DFT results

According to PBEsol, the (11-20) surface of GeSeSnTe in R3m (19.1 Å slab) has an electron affinity of 4.2 eV.

According to PBE, the (010) surface of Mg2O3Zn in Immm (4.3 Å slab) has an electron affinity of 2.8 eV.

At the HSE06@PBE level, the (11-20) surface of Al2AsP in P3m1 (5.9 Å film) shows an electron affinity of 4.2 eV.

According to PBEsol, the (11-20) surface of SnGe2SeTe2 in P3m1 (8.4 Å film) has an electron affinity of 4.1 eV.

At the LDA level, the (110) surface of fluorite strontium fluoride in Fm-3m (8.0 Å slab) shows an electron affinity of 1.1 eV.

According to PBE+D3(BJ), a nanosheet of AgP2SbSe6 in C2 (1-layer-thick film) has an electron affinity of 4.0 eV.

At the PBE+D3(BJ) level, a nanosheet of GaInSSe in R3m (4 layers thick) (remark: doubtful) shows an electron affinity of 4.0 eV.

At the PBE level, the (001) surface of BrSW in F-43m (5.0 Å slab) shows an electron affinity of 4.1 eV.

According to r2SCAN, the (0001) surface of β-tin nitride in P63/m (5.2 Å slab) has an electron affinity of 5.7 eV.

According to PBEsol, the (11-20) surface of NaSbSeTe in R3m (10.6 Å slab) has an electron affinity of 3.8 eV.

At the HSE06+D3(BJ) level, a nanosheet of Br4MgZn in P2/m (1-layer-thick film) shows an electron affinity of 3.1 eV.

According to LDA, the (110) surface of silica (SiO2) in C2221 (4.4 Å slab) has an electron affinity of 3.1 eV. In the lab, SiO2 (amorphous) shows an electron affinity of 0.9 eV (300 K, approximate).

At the PBE level, the (100) surface of As2In5P2Sb in I-4m2 (4.3 Å slab) shows an electron affinity of 3.4 eV.

At the PBE level, a nanosheet of cadmium iodide (CdI2) shows an electron affinity of 3.9 eV.

At the PBE level, the (001) surface of AlN3Sc2 in Immm (9.2 Å slab) shows an electron affinity of 2.4 eV.

At the LDA level, the (110) surface of GeSnTe2 in P4/mmm (12.2 Å slab) shows an electron affinity of 4.0 eV.